Formula & Symmetry & System & Method & Formation energy E$_f$ [eV] \\
\hline
In$_2$Ga$_2$SSe$_3$ & Pm & neutral Ga vacancy ($\mathrm{V_{Ga}}$) (next to 1 Ga, 2 S and 1 Se), 32-atom cell, from the pure elements & r²SCAN+D3(BJ) & 2.9 \\